DFT results

| crystal | system | theory | remark | base-10 logarithm of the per-site net rate in s⁻¹ at 150 °C, assuming no competing reactions | base-10 logarithm of the per-site net rate in s⁻¹ at 250 °C, assuming no competing reactions | base-10 logarithm of the per-site net rate in s⁻¹ at 350 °C, assuming no competing reactions |
|---|---|---|---|---|---|---|
| bare copper(111) | reaction [C4H7O2]* + Ru(tmm)(CO)3 → [C4H7O2]Ru(tmm)(CO)2* + CO (Ru(tmm)(CO)3 = tricarbonyl(trimethylenemethane)ruthenium) at a full inhibitor layer of butanoic acid (bound by nPrCOOH → C4H7O2* + ½ H2; 6.1 per nm²), less one molecule per cell,, 1.48 nm² cell, gas at 10 Pa | transition-state theory on r2SCAN+rVV10 | not checked against measurements; an unconfirmed saddle; the separated products may be too high; with estimated vibrations | -24.2 | -19.8 | -16.8 |
| bare TiN(100) | reaction Ru(tmm)(CO)3 → Ru(tmm)(CO)2* + CO* (Ru(tmm)(CO)3 = tricarbonyl(trimethylenemethane)ruthenium) at a full inhibitor layer of imidazole (bound by imidazole → C3H3N2* + ½ H2; 3.9 per nm²), less one molecule per cell,, 1.78 nm² cell, gas at 10 Pa | transition-state theory on rev-vdW-DF2//r2SCAN+rVV10 | not checked against measurements; from a constrained structure, not a true saddle; the inhibitors move aside, over an unknown barrier; the product can fall back, so it assumes a further step that takes 1 s; the top may be a constrained point on the way into the layer; with estimated vibrations | -4.4 | -6.1 | -7.3 |